{"formula": "NaTa0.75Sb0.25O3/LaAlO3 heterostructure grown on NdGaO3(001)", "xc": "a dielectric-dependent hybrid + SOC", "remark": "this method failed a lab check: barrier for electrons", "CBO (LaAlO3 − NaTa0.75Sb0.25O3) [eV]": 0.988}
{"formula": "film of P-3m1 Co2AlSi2(11-20) on Fm-3m MgO(100), coincidence cell 2", "xc": "r2SCAN+rVV10 with HSE06 band edges", "remark": "this method failed a lab check: a barrier's change between two metals on one substrate", "electron barrier height [eV]": 3.93, "hole barrier height [eV]": 2.76}